First-principles data

orthorhombic CaTiO₃(100) covered by rhombohedral Sr₃P₂O₈(011̄2); r2SCAN+rVV10; work per unit area to separate the interface into two free surfaces: 1.30 J/m²; shortest distance across the interface: 2.32 Å; potential step due to the interface dipole: -0.34 eV
tetragonal IrO₂(100) covered by cubic BN(110); r2SCAN+rVV10 (remark: this method missed its lab check); out-of-plane high-frequency dielectric constant of the film: 4.48
SiO₂(101) [I4̄2d] covered by cubic Ag(111); r2SCAN+rVV10; shortest distance across the interface: 2.27 Å
WS₂/ZrSe₃ bilayer; HSE06 with r2SCAN's spin-orbit shift; calculated band gap Eg of ZrSe₃: 1.222 eV; calculated band gap Eg of WS₂: 2.044 eV
SiH/MoS₂ bilayer; r2SCAN+rVV10; interlayer binding energy: 9.93 meV/Å²; interlayer separation: 2.677 Å; interface dipole barrier: -0.033 eV
Zr5Si3 on Si(110), with segregated Be; r²SCAN; energy per unit interface area: 0.84 J/m²
hexagonal Ti(101̄0) covered by tetragonal ZrSiO₄(110); r2SCAN+rVV10 (remark: an idealized interface; this method failed its lab check); reciprocal of the frozen-ion interface capacitance per unit area: -3.1 m²/F; interface contribution to EOT (frozen ions): -1.1 Å
P63/mmc Ru(10-10) on I41/a SrMoO4(101); r2SCAN+rVV10; shortest distance across the interface: 2.16 Å; potential step due to the interface dipole: 2.36 eV
largely disordered CaMo–a-ZrO₂ interface, with 2 O/nm² at the interface; r²SCAN (remark: a learned potential made the glass); work function of the metal surface exposed by separating the interface: 2.929 eV; work of separation W_sep without relaxation: 3.660 J/m²
Ag(111)/SrO-terminated SrTiO₃(001) interface; r2SCAN+rVV10; interface spacing: 2.68 Å
tetragonal TiAl(110) on top of monoclinic ZnAs₂(100); r2SCAN+rVV10 with HSE06 band edges (remark: this method failed a lab check: a barrier's change between two metals on one substrate); n-type SBH: 0.24 eV; p-type SBH: 0.64 eV
hexagonal Lu(0001) covered by orthorhombic V₂B₃(010); r2SCAN+rVV10; work per unit area to separate the interface into two free surfaces: 3.73 J/m²; shortest distance across the interface: 2.70 Å; work function of V₂B₃ minus that of Lu: 0.58 eV